Compound  Symmetry  Case  Theory  Band gap by PBE0 with 15% exact exchange [eV]
tetragonal AuCsK₄Sn₄  No. 82  share: 15  PBE0 with 15% exact exchange  1.41